formula; space group; case; theory; remark; result
tetragonal PbTiO3; P4mm; +2% uniaxial strain along [100]; r²SCAN; -; "strain energy 2.041 meV atom⁻¹; tension-positive uniaxial stress 2.494 GPa"
BaIrGa2; R-3m; -; PET-OMat-S (machine-learned potential); -; V/N 24.2 A^3/atom
LaLuS2; R-3m, no. 166; -; SevenNet-l3i5 (machine-learned potential); without LO-TO splitting; maximum zone-center phonon frequency (no LO-TO splitting) 299 cm⁻¹
Mg2Cd4TeSSe4; C2/m, no. 12; -0.75% biaxial strain in the (001) plane; r²SCAN; -; "maximum distance from Se to its first-shell neighbors 2.898 angstrom; strain perpendicular to the (001) plane 0.560 %"